With B2GP-PLYP-D3(BJ)//ωB97X-D3(BJ), we obtain for gaseous NbCl5(AsH3) (name: (arsine)pentachloroniobium) (remark: not checked against measurements) a vertical ionization energy of 10.19 eV, a vertical electron affinity of 2.51 eV, an adiabatic electron affinity of 2.89 eV and an anion vertical detachment energy of 3.12 eV.
Calculations on gaseous NbOBr (name: bromooxoniobium) with CCSD(T)//ωB97X-D3(BJ) (remark: not checked against measurements) yield a vertical ionization energy of 7.84 eV, an adiabatic ionization energy of 7.76 eV, a vertical electron affinity of 1.56 eV, an adiabatic electron affinity of 1.78 eV and an anion vertical detachment energy of 1.90 eV.
Calculations on gaseous SnFBr2 (name: dibromofluorotin) with r2SCAN-D4//ωB97X-D3(BJ) (remark: not checked against measurements) yield a vertical ionization energy of 9.51 eV, an adiabatic ionization energy of 8.78 eV, a vertical electron affinity of 3.20 eV, an adiabatic electron affinity of 3.92 eV and an anion vertical detachment energy of 4.23 eV.
With PBE0-D3(BJ)//ωB97X-D3(BJ), we obtain for gaseous Ti(NH2) (name: amidotitanium) (remark: not checked against measurements) a vertical ionization energy of 6.33 eV, an adiabatic ionization energy of 6.30 eV, a vertical electron affinity of 0.53 eV, an adiabatic electron affinity of 0.56 eV and an anion vertical detachment energy of 0.57 eV.